Calculated properties

## MnCo4Ge6 in I-42m, (112) surface
RPBE results
adsorption energy of O by RPBE: 0.43 eV
adsorption energy of N by RPBE: 0.24 eV
adsorption energy of N less that of O by RPBE: -0.19 eV

## Ni2SmAs2(1 0 3) surface in I4/mmm, No. 139
RPBE results
adsorption energy of O by RPBE: 0.05 eV
adsorption energy of CO by RPBE: -0.91 eV
adsorption energy of O less that of CO by RPBE: 0.97 eV

## TaScN(0 0 1) surface in P4/nmm, No. 129
RPBE results
adsorption energy of O by RPBE: 1.15 eV

## ordered HgGe0.5Si0.5As2(1 1 0) surface in I-4, No. 82
RPBE results
remark: relaxed again to a volume 9% larger than its try's
adsorption energy of O by RPBE: -0.03 eV
adsorption energy of CO by RPBE: -0.13 eV
adsorption energy of O less that of CO by RPBE: 0.10 eV

## Ru2BaAs2(1 1 1) surface in Fddd, No. 70
RPBE results
adsorption energy of O by RPBE: 0.28 eV
adsorption energy of C by RPBE: 2.70 eV
adsorption energy of C less that of O by RPBE: 2.41 eV

## Pt2AlGe in Pmc21, (110) surface, slab: large
RPBE results
adsorption energy of O by RPBE: 0.44 eV
adsorption energy of CO by RPBE: -0.61 eV
adsorption energy of O less that of CO by RPBE: 1.05 eV

## InAu3Pd4(1 1 2) surface in P4/mmm, No. 123
RPBE results
adsorption energy of O by RPBE: 1.80 eV
adsorption energy of OH by RPBE: 0.80 eV
adsorption energy of O less that of OH by RPBE: 1.00 eV

## Sc3NbP4 in Pm-3m, (100) surface, slab: large
RPBE results
adsorption energy of O by RPBE: -0.32 eV

## Pd3Hg in P63/mmc, (10-10) surface
RPBE results
adsorption energy of O by RPBE: 1.72 eV
adsorption energy of OH by RPBE: 1.01 eV
adsorption energy of O less that of OH by RPBE: 0.71 eV

## GaFe2(1 1 0) surface in I4/mmm, No. 139, slab: large
RPBE results
adsorption energy of O by RPBE: -0.03 eV

## InAu3CuPd5(0 0 1) surface in C2/m, No. 12
RPBE results
adsorption energy of O by RPBE: 1.72 eV
adsorption energy of OH by RPBE: 0.99 eV
adsorption energy of O less that of OH by RPBE: 0.72 eV

## Zn7Fe40Ti(0 0 1) surface in Cm, No. 8
RPBE results
adsorption energy of O by RPBE: 0.46 eV
adsorption energy of C by RPBE: 2.99 eV
adsorption energy of C less that of O by RPBE: 2.54 eV